HSE06 gives Li3TbTe3 [R-3] (remark: 4f levels left out) a calculated least direct gap of 2.97 eV and a calculated band gap with spin-orbit coupling of 2.27 eV.